Simulation summary

rev-vdW-DF2 predicts that the decomposition of surface-bound AlI2 to surface-bound AlI and iodine adatom on Cu(111) (remark: this method missed its lab check; the saddle has no imaginary mode on a rigid slab; the top lies below the separated reactants or products) has an E_TS − E_IS, with the adsorbed reactant as initial state of -0.01 eV. r2SCAN+rVV10//rev-vdW-DF2 predicts that the decomposition of surface-bound SiH2 to surface-bound SiH and hydrogen adatom on Mo(111) (remark: the same calculation in rev-vdW-DF2 missed its lab check) has an E_TS − E_IS, with the adsorbed reactant as initial state of 0.09 eV. rev-vdW-DF2 gives the dissociation of adsorbed MoO2Br2 into adsorbed MoO2Br and Br on Mo/N-terminated β-Mo2N(001) (remark: this method missed its lab check; it probably has a faster way to split) an E_TS − E_IS, with the adsorbed reactant as initial state of 0.18 eV and an energy of the activated complex relative to the reactant in the gas phase of -5.33 eV. rev-vdW-DF2 gives CCCC(a) → CCC(a) + C(a) on the Si-terminated (111) face of the C54 polymorph of TiSi2 (remark: this method missed its lab check; the surface itself rearranges) an E_TS − E_IS, with the adsorbed reactant as initial state of 1.16 eV. optB88-vdW//rev-vdW-DF2 predicts that the reaction AlH2* → AlH* + H* on Al/Sc-terminated Al3Sc(111) (remark: the same calculation in rev-vdW-DF2 missed its lab check) has an E_TS − E_IS, with the adsorbed reactant as initial state of 0.51 eV. rev-vdW-DF2 predicts that the decomposition of surface-bound Al(CH3)Cl2 to surface-bound Al(CH3)Cl and chlorine adatom on Rh(111) (remark: this method missed its lab check) has an E_TS − E_IS, with the adsorbed reactant as initial state of 0.07 eV and an energy of the activated complex relative to the reactant in the gas phase of -1.99 eV. optB88-vdW//rev-vdW-DF2 predicts that the decomposition of surface-bound CF2 to surface-bound CF and fluorine adatom on Ru(0001) (remark: the same calculation in rev-vdW-DF2 missed its lab check) has an E_TS − E_IS, with the adsorbed reactant as initial state of 0.07 eV. RPBE//rev-vdW-DF2 predicts that the reaction Ti(C6H6)* → Ti* + C6H6* on Al-terminated γ-TiAl(110) (remark: may include the slab's own magnetism) has an E_TS − E_IS, with the adsorbed reactant as initial state of 2.05 eV.